First-principles data

When KTlCl$_{2}$ (space group P$\bar{3}$m1, trigonal) (cell parameters taken from KTlBr$_{2}$) is calculated with PBEsol, the average electron effective mass is 0.47 m0.